{"compound": "potassium nitrite", "space_group": "P2_1/c", "system": "(001)-oriented surface, 6.7 Å thick film", "method": "DFT-PBEsol", "E_vac − E_CBM [eV]": 2.54}
{"compound": "Sr3AsSb", "space_group": "Pmmn", "system": "(100)-oriented surface, 7.1 Å thick film", "method": "DFT-HSE06", "E_vac − E_CBM [eV]": 3.48}
{"compound": "CdSiN2", "space_group": "Pna2_1", "system": "(010)-oriented surface, 16.7 Å thick film", "method": "DFT (LDA)", "E_vac − E_CBM [eV]": 4.39}
{"compound": "AgCd2AlO4", "space_group": "I-42m", "system": "(100) surface, 7.6 Å film", "method": "r2SCAN+rVV10", "E_vac − E_CBM [eV]": 6.13}
{"compound": "K2CuIrH6", "space_group": "P-3m1", "system": "(11-20)-oriented surface, 8.4 Å thick film", "method": "r2SCAN+D3(BJ)", "E_vac − E_CBM [eV]": 2.00}
{"compound": "bismuth vanadate", "space_group": "Pbcn", "system": "(010)-oriented surface, 17.8 Å thick film", "method": "DFT-HSE06", "E_vac − E_CBM [eV]": 4.36}
{"compound": "CsScS2", "space_group": "P6_3/mmc", "system": "(11-20)-oriented surface, 3.8 Å thick film", "method": "r2SCAN+rVV10", "E_vac − E_CBM [eV]": 2.07}
{"compound": "HfTeSe4", "system": "nanosheet", "method": "DFT-PBEsol", "E_vac − E_CBM [eV]": 4.53}
{"compound": "Cu2CoBr4", "space_group": "I-42m", "system": "(101) surface, 14.8 Å film", "method": "r2SCAN+rVV10", "E_vac − E_CBM [eV]": 4.65}
{"compound": "Mg3S2Se", "space_group": "Immm", "system": "(010)-oriented surface, 7.9 Å thick film", "method": "r2SCAN+D4", "E_vac − E_CBM [eV]": 2.64}
{"compound": "Na2HgSnSe4", "space_group": "I-4", "system": "(100)-oriented surface, 16.8 Å thick film", "method": "DFT-PBEsol", "E_vac − E_CBM [eV]": 4.38}
{"compound": "InGaSe2", "space_group": "P3m1", "system": "nanosheet, layer number N = 1", "method": "rev-vdW-DF2", "remark": "doubtful", "E_vac − E_CBM [eV]": 4.55}
{"compound": "In2SeS", "space_group": "P6_3mc", "system": "nanosheet, layer number N = 1", "method": "rVV10", "remark": "doubtful", "E_vac − E_CBM [eV]": 4.99}
{"compound": "SrMgSi", "space_group": "Pnma", "system": "(100) surface, 7.7 Å film", "method": "DFT (LDA)", "E_vac − E_CBM [eV]": 3.47}
{"compound": "In2BiTe", "space_group": "Cmcm", "system": "(001)-oriented surface, 12.4 Å thick film", "method": "DFT-r2SCAN", "E_vac − E_CBM [eV]": 4.06}
{"compound": "AlBN2", "space_group": "Pc", "system": "(010) surface, 16.9 Å film", "method": "DFT-PBEsol", "E_vac − E_CBM [eV]": 2.34}
{"compound": "Ge8S3Se3Te2", "space_group": "Cm", "system": "nanosheet, 2L", "method": "r2SCAN+rVV10", "remark": "doubtful", "E_vac − E_CBM [eV]": 3.57}
{"compound": "zircon-type thulium vanadate", "system": "(100)-oriented surface, 7.1 Å thick film", "method": "DFT-HSE06", "E_vac − E_CBM [eV]": 3.85}
{"compound": "InAl4N5", "space_group": "I-4", "system": "(100)-oriented surface, 14.2 Å thick film", "method": "DFT-r2SCAN", "E_vac − E_CBM [eV]": 4.75}
{"compound": "CsK2Cl3", "space_group": "Immm", "system": "(010)-oriented surface, 9.8 Å thick film", "method": "vdW-DF-C09", "E_vac − E_CBM [eV]": 0.57}
{"compound": "CsSnFBr2", "space_group": "P2_1/m", "system": "(010)-oriented surface, 10.9 Å thick film", "method": "vdW-DF3-opt1", "E_vac − E_CBM [eV]": 2.90}
{"compound": "WMoS3Se", "system": "neutral S-on-W antisite in a sheet, 36-atom cell", "method": "DFT-HSE06", "remark": "doubtful", "E_vac − E_CBM [eV]": 4.96}
{"compound": "SrCa2Te3", "space_group": "Immm", "system": "(001) surface, 6.8 Å film", "method": "DFT-HSE06", "E_vac − E_CBM [eV]": 2.95}
{"compound": "CsLaSTe", "space_group": "R3m", "system": "(11-20)-oriented surface, 11.2 Å thick film", "method": "DFT-PBEsol", "E_vac − E_CBM [eV]": 2.36}